First-principles data

Within r²SCAN+rVV10, Zr$_3$TeBr$_7$ (space group #156) is found to have an electron mass (in the ab plane) of 10 m_e and an electron mass (along c) of 4.0 m_e.